Computed values

| Formula | Space group | Case | Theory | Remark | Result | experimental value |
|---|---|---|---|---|---|---|
| B3 ZnO | - | Al dopant on a Zn site | HSE06 hybrid DFT | further charges may be stable | (+/0) level relative to the valence band maximum 2.37 eV; (+/0) level's depth below the conduction band minimum 0.03 eV | ZnO (P63mc): defect level below the conduction band 51.55 meV (for Al, donor, photoluminescence), defect level below the conduction band 65 meV (for Al, donor, Zn site, temperature-dependent Hall) |
| tetragonal Ba2MgSi2O7 | - | Al dopant on a Mg site | r2SCAN with HSE06 band edges | - | (+/0) level relative to the valence band maximum 5.85 eV; (+/0) level's depth below the conduction band minimum 0.42 eV; (0/−) level relative to the valence band maximum 5.98 eV; (0/−) level's depth below the conduction band minimum 0.29 eV | - |
| PtGeSe | Pca21 | Cl on Se's site | HSE06 hybrid DFT | further charges may be stable | (+/0) level relative to the valence band maximum 0.85 eV; (+/0) level's depth below the conduction band minimum 0.00 eV | - |
| α-SnO | #129 | Ga–Ga complex (Ga_Sn–Ga_Sn) | HSE06 hybrid DFT | - | (2+/0) level relative to the valence band maximum 0.26 eV; (2+/0) level's depth below the conduction band minimum 0.35 eV; (0/2−) level relative to the valence band maximum 0.60 eV; (0/2−) level's depth below the conduction band minimum 0.01 eV | - |
| cubic Li2PtH6 | #225 | Pt monovacancy | HSE06 hybrid DFT | - | (2+/0) level relative to the valence band maximum 3.55 eV; (2+/0) level's depth below the conduction band minimum 0.35 eV | - |
| MgBeSe2 | I-42d | Li on Be's site | r2SCAN with HSE06 band edges | further charges may be stable | (0/−) level relative to the valence band maximum 0.81 eV; (0/−) level's depth below the conduction band minimum 2.84 eV | - |
| GaN | - | Al–Ca complex (Al_Ga–Ca_Ga) | HSE06 hybrid DFT | - | (+/0) level relative to the valence band maximum 0.05 eV; (+/0) level's depth below the conduction band minimum 3.15 eV; (0/−) level relative to the valence band maximum 0.48 eV; (0/−) level's depth below the conduction band minimum 2.72 eV | - |
| alpha-Al2O3 | R-3c | Ga on Al's site next to interstitial H | r2SCAN meta-GGA | some electrons of Ga_Al–H_i(-2) may be the host's own | (−/2−) level relative to the valence band maximum 7.05 eV | - |